Computed values

formula  system  method  remark  dissociation energy D_0 [eV]
gas-phase reaction WCl4(NH2)⁻ → WCl3(NH2) + Cl⁻  -  ωB97M-V//ωB97X-D3(BJ)  not checked against measurements  2.79
the gas-phase dissociation Si(NMe2)3(OMe)⁺ → Si(NMe2)3 + OCH3⁺ (rearranged)  -  ωB97M-V//ωB97X-D3(BJ)  not checked against measurements  5.10
the gas-phase dissociation Ge(NH2)2⁺ → Ge(NH2) + NH2⁺  -  ωB97M-V//ωB97X-D3(BJ)  not checked against measurements  6.02
the gas-phase dissociation MoBr2(CO)4⁻ → MoBr2(CO)3⁻ + CO  -  ωB97M-V//ωB97X-D3(BJ)  not checked against measurements  0.97
dissociation of Fe(CO)4(NH3)⁺ into Fe(CO)3(NH3)⁺ and CO in the gas phase  -  ωB97M-V//ωB97X-D3(BJ)  not checked against measurements; far from the other functionals; the double hybrid and the other functionals disagree; a ground state's spin is unsure  0.61
the gas-phase dissociation SnMe2F⁻ → SnMeF + CH3⁻  -  ωB97M-V//ωB97X-D3(BJ)  not checked against measurements  3.38
the gas-phase dissociation Sr(C5Me5)⁻ → Sr + C5Me5⁻  -  ωB97M-V//ωB97X-D3(BJ)  not checked against measurements  2.03
gas-phase dissociation PPhCl2⁻ → PCl2 + Ph⁻  -  ωB97M-V//ωB97X-D3(BJ)  not checked against measurements  3.36
gas-phase dissociation Me2O⁺ → CH2OMe + H⁺  parent molecule: dimethyl ether  ωB97M-V//ωB97X-D3(BJ)  not checked against measurements  7.77
loss of a neutral Sr atom from gaseous SrO⁺ to give O⁺  -  ωB97M-V//ωB97X-D3(BJ)  not checked against measurements  11.55
the gas-phase dissociation InCl2(NC4H8)⁺ → InCl(NC4H8)⁺ (as loosely held pieces) + Cl  ligand: pyrrolidino  ωB97M-V//ωB97X-D3(BJ)  not checked against measurements; the ion is at best metastable  0.84
the gas-phase dissociation WBr6⁻ → WBr5 + Br⁻  -  ωB97M-V//ωB97X-D3(BJ)  not checked against measurements; far from the other functionals  2.30
dissociation of gaseous InH(NH2)⁻ into InH and NH2⁻  -  ωB97M-V//ωB97X-D3(BJ)  not checked against measurements; a structure keeps a stray imaginary mode  2.51
gas-phase dissociation TiF2(NMe2)2⁻ → TiF(NMe2)2 + F⁻  -  ωB97M-V//ωB97X-D3(BJ)  not checked against measurements  3.57
gas-phase dissociation HfCp(OH)⁺ → Hf(OH)⁺ + Cp  -  ωB97M-V//ωB97X-D3(BJ)  not checked against measurements; spin-contaminated  4.63
gas-phase dissociation GeMeCl2⁺ → GeCl2⁺ + CH3  -  ωB97M-V//ωB97X-D3(BJ)  not checked against measurements  3.70
dissociation of gaseous Fe(CO)(NO)2⁻ into Fe(CO)(NO) and NO⁻  -  ωB97M-V//ωB97X-D3(BJ)  not checked against measurements; spin-contaminated  3.16
the gas-phase dissociation SnOI2⁻ → SnOI⁻ + I  -  ωB97M-V//ωB97X-D3(BJ)  not checked against measurements  1.38
reaction SF4⁺(g) → SF3⁺(g) + F(g)  -  ωB97M-V//ωB97X-D3(BJ)  not checked against measurements  0.59
gas-phase dissociation C3H8⁺ → iPr + H⁺  parent molecule: propane  ωB97M-V//ωB97X-D3(BJ)  not checked against measurements  6.90
gas-phase dissociation Zn(NMe2)2⁻ → Zn(NMe2)⁻ + NMe2  -  ωB97M-V//ωB97X-D3(BJ)  not checked against measurements; the ion is at best metastable  1.52
reaction WF5Cl⁺(g) → WF5⁺(g) + Cl(g)  -  ωB97M-V//ωB97X-D3(BJ)  not checked against measurements  0.68
WCl3⁻(g) → WCl2⁻(g) + Cl(g)  -  ωB97M-V//ωB97X-D3(BJ)  not checked against measurements; a ground state's spin is unsure  4.16
gas-phase dissociation Si(NEtMe)(OMe)2⁺ → Si(OMe)2 + NEtMe⁺ (rearranged)  -  ωB97M-V//ωB97X-D3(BJ)  not checked against measurements  1.48